Calculated properties

Formula, Symmetry, Case, Method, Bader charge of the Er atom in charge state 0 [e]
zinc-blende GaP, F-43m, Er on Ga's site, DFT (r2SCAN), 1.72